First-principles data

crystal  method  log10 of the forward rate constant in s⁻¹ at 200 °C  log10 of the forward rate constant in s⁻¹ at 300 °C  log10 of the forward rate constant in s⁻¹ at 400 °C  log10 of the reverse rate constant in s⁻¹ at 300 °C, per site at unit coverages  log10 of the reactive sticking coefficient at 300 °C
surface reaction RuO3_ads → RuO2_ads + O_ads on single-crystal Ru(10-11)  harmonic transition-state theory on RPBE//rev-vdW-DF2  13.0  13.1  13.1  1.4  0.0